{"formula": "IGZO", "sg": "R3m", "case": "P replacing O (PO), ordered approximation, O position with 3 Ga + 1 Zn in the first coordination shell, net defect charge +1, P off-site in the optimized geometry", "xc": "DFT (r2SCAN)", "distance from P to O (the nearest O among the neighbors of P and of its starting site) [Å]": 1.66, "stretching force constant between P and O (the nearest O among the neighbors of P and of its starting site) [eV/Å²]": 19.3, "distance from P to Ga (the nearest Ga among the neighbors of P and of its starting site) [Å]": 2.15, "stretching force constant between P and Ga (the nearest Ga among the neighbors of P and of its starting site) [eV/Å²]": 16.2, "distance from P to Ga (the 2nd to 3rd nearest Ga among the neighbors of P and of its starting site) [Å]": 2.29, "stretching force constant between P and Ga (the 2nd to 3rd nearest Ga among the neighbors of P and of its starting site) [eV/Å²]": 9.7}
{"formula": "AlH2F* → AlHF* + H* on Al/Ni-terminated NiAl(110)", "xc": "r2SCAN+rVV10//rev-vdW-DF2", "remark": "this method puts whole depositions too far uphill", "reaction energy (each species adsorbed separately) [eV]": -0.22}
{"formula": "gas-phase reaction HfCpCl3 → HfCpCl2 + Cl", "xc": "rev-vdW-DF2//PBE0-D3(BJ)", "remark": "not checked against measurements", "reaction enthalpy at 298 K [kJ/mol]": 485.4}
{"formula": "gaseous ReF2⁺", "case": "quintet, cation of: rhenium difluoride", "xc": "B2GP-PLYP-D3(BJ)//ωB97X-D3(BJ)", "electronic energy of the triplet relative to the quintet [eV]": 0.52}
{"formula": "CH3C(CH2)CH2(ads) → CH3C(CH)CH2(ads) + H(ads) on the Mo(321) surface", "xc": "optB88-vdW//rev-vdW-DF2", "remark": "the same calculation in rev-vdW-DF2 missed its lab check", "activation barrier from the adsorbed reactant [eV]": 0.97}
{"formula": "Si0.5Ge0.5(100)-(2×1), with one H on each dimer atom", "case": "C atom (in CF2; bonded to 2 F, and to Si and Ge of the surface) of reacted CF2 (inserted into a surface Ge-Si bond), coverage 0.82 per nm²", "xc": "r2SCAN on r2SCAN+rVV10 geometries", "remark": "one random arrangement of the alloy; other products may be lower", "Bader charge of C (ground state) [e]": 0.26, "Bader charge of C (with the core hole, counting its charge) [e]": -0.11, "adsorbate's gain of Bader electrons with the core hole (which overstates the charge transfer)": 0.65}
{"formula": "α-quartz SiO2(0001) slab with 4.9 HF adsorbed per nm² of its initially bare, Si–O–Si-bridged face", "case": "reaction HF(g) → HF(surface, split or whole), in-plane supercell area: 1.44 nm2", "xc": "RPBE//r2SCAN+rVV10", "remark": "not checked against measurements; a rebuilt layer, which a real surface needn't reach", "mean reaction energy (from zero up to this coverage) [eV]": -1.13, "mean reaction energy (from 3.5 per nm² up to this coverage) [eV]": -1.22}
{"formula": "gaseous SiF3(OMe)", "case": "name: trifluoro(methoxy)silane", "xc": "binary-encounter-Bethe (BEB) theory on Hartree-Fock orbitals with an ωB97M-V threshold", "remark": "not checked against measurements", "total electron-impact ionization cross section at 15 eV [Å²]": 0.222, "total electron-impact ionization cross section at 20 eV [Å²]": 1.02, "total electron-impact ionization cross section at 30 eV [Å²]": 3.72, "total electron-impact ionization cross section at 50 eV [Å²]": 6.75, "total electron-impact ionization cross section at 70 eV [Å²]": 8.00, "total electron-impact ionization cross section at 100 eV [Å²]": 8.53}
{"formula": "the gas-phase reaction AgCl(NMe3) → AgCl + NMe3", "xc": "a collision-limit estimate on r2SCAN-D4//PBE0-D3(BJ)", "remark": "not checked against measurements", "log10 of an upper bound on the high-pressure rate constant in s⁻¹ (200 °C)": 2.3, "log10 of an upper bound on the high-pressure rate constant in s⁻¹ (300 °C)": 5.0, "log10 of an upper bound on the high-pressure rate constant in s⁻¹ (400 °C)": 6.9}
{"formula": "gaseous SnH3⁺", "case": "singlet, cation of: tin trihydride", "xc": "ωB97X-D3(BJ)", "Sn-H distance (center to ligand) [Å]": 1.677, "H-Sn-H angle [degrees]": 120}
{"formula": "hydrogen-terminated Si(110) surface", "case": "reaction GeH3(g) + H* → GeH4(g) (abstraction by a radical) at a surface Si atom, 1.25 nm² simulation cell", "xc": "HSE06-D3(BJ)//r2SCAN+rVV10 with a ωB97M-V cluster correction", "remark": "not checked against measurements", "adsorption energy before reaction (negative if bound) [eV]": -0.22, "reaction energy (from the separated reactants to the separated products) [eV]": -0.19, "reaction energy (from the separated reactants to the adsorbed products, before desorption) [eV]": -0.41, "desorption energy of the gaseous product [eV]": 0.21}
{"formula": "monoclinic HfO2", "sg": "P21/c", "case": "interstitial H next to interstitial N, net spin 1 μB at charge +3 and 0 μB at charge +2, in a metastable form at charge +2", "xc": "hybrid DFT (HSE06)", "remark": "the pair isn't bound at some charges; the host also self-traps holes; such energies were too low in their lab check", "vertical photoionization energy (hole release from charge +3) [eV]": 3.87}
{"formula": "free pair of neutral argon atoms", "case": "lowest unrestricted SCF solution located", "xc": "scalar-relativistic ωB97M-V", "remark": "unlike r2SCAN's", "net number of unpaired spins (0.3 Å apart)": 0.00, "net number of unpaired spins (1 Å apart)": 0.00}
{"formula": "SiMe3Cl adsorbed on bare monoclinic WO3(001)", "case": "coverage 0.92 × 10¹⁴ cm⁻², molecular state", "xc": "RPBE-D3//r2SCAN+rVV10", "remark": "not checked against measurements", "adsorption energy (negative if bound) [eV]": -0.66}
{"formula": "bare Ir(111)", "case": "Pt atom (bonded to 6 C) of intact adsorbed Pt(MeCp)Me3, coverage 0.98 per nm²", "xc": "r2SCAN on r2SCAN+rVV10 geometries", "remark": "a charge-transfer final state, so the main line may lie higher", "Bader charge of Pt (with the core hole, counting its charge) [e]": 0.45, "adsorbate's gain of Bader electrons with the core hole (which overstates the charge transfer)": 0.95}
{"formula": "Mn–Ru pair (neutral atoms, isolated)", "case": "lowest state found, E(AB) − E(A) − E(B)", "xc": "scalar-relativistic MP2", "remark": "not checked against measurements; less sure, as one determinant describes the pair poorly; far from CCSD(T), as second order isn't enough", "interaction energy (1.4 Å apart) [eV]": 6.560, "interaction energy (1.5 Å apart) [eV]": 1.004}
{"formula": "gas-phase reaction InH2(SiMe3) → InH2 + SiMe3", "xc": "a collision-limit estimate on PBE0-D3(BJ)", "remark": "not checked against measurements", "log10 of an upper bound on the high-pressure rate constant in s⁻¹ (200 °C)": -10.5, "log10 of an upper bound on the high-pressure rate constant in s⁻¹ (300 °C)": -5.7, "log10 of an upper bound on the high-pressure rate constant in s⁻¹ (400 °C)": -2.3}
{"formula": "aqueous cleavage of the Si-O bond of Si(OH)2(O⁻)-OSiH3 (a cluster model of SiO2 in an alkali) by HF with H3O⁺", "case": "3 extra explicit H2O, [preassociated etchant] = 1 M, associative mechanism", "xc": "B3LYP-D4/C-PCM", "remark": "this method missed its lab check", "Gibbs energy rise at 25 °C (between the two points that set ωB97M-V's barrier) [kJ/mol]": 47.7}
{"formula": "interstitial-site C at the 64° asymmetric boundary joining (8 -9 1 12) and (3 2 -5 -18) grain surfaces in Ru (hcp)", "case": "site no. 3 of 106 in order of increasing energy from a machine-learning potential, 0.8 solutes per nm²", "xc": "RPBE", "remark": "not checked against measurements", "segregation energy from its most stable site in bulk Ru (negative if bound) [eV]": -1.41}
{"formula": "Ti-substituted wurtzite Al0.67Sc0.33N (cation-site fraction 12.5%) with compensating cation vacancies (cation-site fraction 4.17%)", "case": "0 GPa, Al24Sc16Ti6N48 quasirandom supercell, single configuration", "xc": "hybrid DFT (HSE06)", "static permittivity perpendicular to c (at fixed strain)": 10.46, "static permittivity along c (at fixed strain)": 20.02}
{"formula": "clean C54-TiSi2(001) surface", "case": "reaction Hf(NMe2)4 → C8H23HfN4* + H* (by C-H scission; Hf(NMe2)4 = tetrakis(dimethylamido)hafnium) at a full inhibitor layer of acetylacetone (enol) (bound by Hacac → C5H7O2* + H*; 2.6 per nm²), 1.57 nm² periodic slab model", "xc": "optB88-vdW//r2SCAN+rVV10", "remark": "not checked against measurements; the slab has a lower form", "transition-state energy (relative to the separated reactants) [eV]": 0.90, "activation barrier (from the adsorbed state) [eV]": 1.66, "shift of the transition-state energy by the inhibitor (inhibited less uninhibited surface, each at its best site) [eV]": 3.20}
{"formula": "amorphous multicomponent oxide with In, Ga and Zn cations in a mole ratio of 5:1:6", "case": "O atom (bonded to 4 Zn; 2.98 Å from the defect) at interstitial H (charge -1; as a hydroxyl; nearest metals Zn at 2.3 Å, Zn at 2.4 Å, Zn at 2.8 Å, Zn at 2.8 Å and In at 2.8 Å)", "xc": "LAK on r2SCAN geometries", "remark": "such values missed their lab check; a learned potential made the glass; it may ionize in a larger cell; metals trap two of the electrons, and in HSE06 such forms are almost never as stable as charge +1; includes a lasting rearrangement of the glass", "quadrupole coupling C_Q of ¹⁷O [MHz]": 0.93}
{"formula": "clean TiN(100)", "case": "reaction C6H6N* + H2 → aniline + H* at a full inhibitor layer of aniline (bound by aniline → C6H6N* + ½ H2; 4.5 per nm²), 1.78 nm² periodic slab model", "xc": "optB88-vdW//r2SCAN+rVV10", "remark": "r2SCAN+rVV10 missed its lab check on layers' densities and losses", "activation barrier (from the adsorbed state) [eV]": 0.55, "transition-state energy (relative to the separated reactants) [eV]": 0.35, "reaction energy (from the separated reactants to the adsorbed products) [eV]": 0.09, "reaction energy (from the separated reactants to the separated products) [eV]": 1.86, "desorption energy of the gaseous product [eV]": 1.77}
{"formula": "Rh(CH2CHCH2)* → Rh(CH2CHCH)* + H* on Al/Rh-terminated RhAl(110)", "xc": "optB88-vdW//rev-vdW-DF2", "remark": "this method puts whole depositions too far uphill", "reaction energy (each species adsorbed separately) [eV]": 0.28}
{"formula": "gas-phase EI fragmentation pathway GaHF + e⁻ → GaH + F⁺ + 2e⁻", "xc": "r2SCAN-D4//ωB97X-D3(BJ)", "remark": "not checked against measurements", "thermochemical threshold energy at 0 K [eV]": 21.78}
{"formula": "the gas-phase reaction HfF4(NHMe2) → HfF4 + HNMe2", "xc": "a collision-limit estimate on PBE0-D3(BJ)", "remark": "not checked against measurements", "log10 of an upper bound on the high-pressure rate constant in s⁻¹ (200 °C)": 6.0, "log10 of an upper bound on the high-pressure rate constant in s⁻¹ (300 °C)": 8.1, "log10 of an upper bound on the high-pressure rate constant in s⁻¹ (400 °C)": 9.6}
{"formula": "the aqueous cleavage of the Si-N bond of Si(NH2)3-N(SiH3)2 (a cluster model of silicon nitride) by F⁻", "case": "3 further explicit waters, etchant at 1 mol/L, associative path", "xc": "ωB97M-V/SMD//B3LYP-D4", "remark": "this method missed its lab check; ωB97M-V's Si-N barriers are far below those from measured etch rates", "gas-phase electronic part of the Gibbs energy barrier at 25 °C [kJ/mol]": -55.1, "continuum solvation part of the Gibbs energy barrier at 25 °C [kJ/mol]": 69.8, "zero-point part of the Gibbs energy barrier at 25 °C [kJ/mol]": 11.5, "thermal enthalpy part of the Gibbs energy barrier at 25 °C [kJ/mol]": -4.0, "entropic (-TΔS) part of the Gibbs energy barrier at 25 °C [kJ/mol]": 63.7}
{"formula": "AlN (wurtzite), Gd content 8.33% of cation sites", "case": "(0001) film, εxx = εyy = 0%, single SQS cell (Al44Gd4N48), lowest unconstrained switching pathway found, 48 f.u. switched", "xc": "DFT (LDA)", "remark": "not checked against measurements", "switching barrier [meV per formula unit]": 73.4}
{"formula": "atomic H adsorbed on fluorinated α-Al2O3(0001), with 5.1 terminal F and 5.1 bridging F per nm²", "case": "θ = 0.73 nm⁻²", "xc": "r2SCAN+rVV10", "net Bader charge on the adsorbate [e]": 0.01, "vacuum level shift on adsorption [eV]": -0.14, "magnitude of the adsorbate's Hirshfeld spin moment [μB]": 0.73}
{"formula": "dissociation of adsorbed SiHBr3 into SiBr3* and H* on Si-terminated TaSi2(10-12)", "xc": "rev-vdW-DF2", "remark": "the saddle is mainly another motion than the bond's breaking", "Si-H distance in the transition state (breaking bond) [Å]": 1.53, "magnitude of the transition state's imaginary frequency (rigid slab) [cm-1]": 41, "net Bader charge on the adsorbate in the transition state [e]": -0.10, "zero-point correction to the forward barrier [eV]": -0.03}
{"formula": "Cu (111), bare", "case": "(cyclopentadienyl)tris(dimethylamido)hafnium adsorbed on a full inhibitor layer of acetylacetone (enol) (bound by Hacac → C5H7O2* + ½ H2; 2.7 per nm²), less one molecule per cell,, 10 Pa gas pressure, 1.48 nm² cell", "xc": "transition-state theory on optB88-vdW//r2SCAN+rVV10", "remark": "not checked against measurements; with estimated vibrations", "log10 of the equilibrium fractional coverage by the intact molecule, ignoring reactions (250 °C)": -3.5}
{"formula": "amorphous In-Ga-Zn oxide (In:Ga:Zn = 2:1:1)", "case": "Ga atom (bonded to 4 O; 2.59 Å from the defect) at interstitial H (charge -1; as a hydroxyl; nearest metals Ga at 2.4 Å, Zn at 2.6 Å, Ga at 2.6 Å, Ga at 2.6 Å and In at 2.9 Å)", "xc": "DFT (r2SCAN)", "remark": "such values missed their lab check; a learned potential made the glass; the structure isn't a minimum in HSE06; metals trap two of the electrons, and in HSE06 such forms are almost never as stable as charge +1; includes a lasting rearrangement of the glass", "quadrupole coupling C_Q of ⁷¹Ga [MHz]": -7.5, "field-gradient asymmetry η": 0.47}